Calculated properties

Calculations on the (V_Zn–Al_Ga) defect complex in Ga1 In1 O4 Zn1 in P2/m, no. 10 (Ga and Zn ordered in rows, charge -1, spin 1/2, about C1 symmetry, nucleus: Ga with 5 O at 1.87 to 2.15 Å, 1.9 Å from the atom with the most spin) with HSE (remark: this charge is never the stable one) yield a ⁶⁹Ga quadrupole coupling constant of -11.3 MHz, a quadrupolar asymmetry parameter η_Q of 0.68, a Voronoi spin population of the atom of -0.009 electrons, a s-projected spin magnetization within the atom's PAW sphere of -0.006 electrons, a N_p↑ − N_p↓ in the atom's PAW sphere of -0.010 electrons and an integrated d spin density inside the atomic PAW sphere of 0.003 electrons.

Calculations on the (V_N–Fe_Ga) defect complex in wurtzite GaN in P63mc, no. 186 (charge +2, spin 2, about Cs symmetry, nucleus: Ga with 4 N at 1.92 to 1.95 Å, 3.24 Å from the atom with the most spin) with HSE (remark: the sign means little, as η is near 1) yield a ⁶⁹Ga quadrupole coupling constant of 7.46 MHz and a quadrupolar asymmetry parameter η_Q of 0.94.

With r²SCAN on HSE06 geometries, we obtain for the (N_O–N_O) defect complex in monoclinic Ga2O3 (charge +1, spin 1/2, on the O site with 3 Ga at a mean 1.87 Å and the O site with 3 Ga at a mean 1.87 Å, about C2h symmetry, nucleus: Ga with 6 O at 1.91 to 2.12 Å, 4.35 Å from the atom with the most spin, mean of 4 alike) (remark: this charge is never the stable one) a ⁶⁹Ga quadrupole coupling constant of 14.1 MHz and a Voronoi spin population of the atom of 0.000 electrons.